Calculated properties

Compound  Space group  Theory  Remark  Energy of mixing from ZrIr2Pt and HfIr2Pt in the P4/mmm structure [meV/atom]
HfZr2Ir6Pt3  C2/m  TPSS  doubtful: it includes the strain energy of another functional's geometry  0.524